When orthorhombic ZnSbI (Cmcm) is calculated with DFT (LDA) (remark: doubtful: it includes the strain energy of another functional's geometry), the formation energy is -0.4 eV atom⁻¹.

When SrCa2As2P (Amm2) is calculated with DFT (r2SCAN), the formation energy is -1.3 eV atom⁻¹.

When monoclinic ZnMg3O4 (Cm) is calculated with DFT (PBEsol), the formation energy is -2.4 eV atom⁻¹.

When monoclinic SnRuLa (C2/m) is calculated with BEEF-vdW (remark: doubtful: it includes the strain energy of another functional's geometry), the formation energy is -0.5 eV atom⁻¹.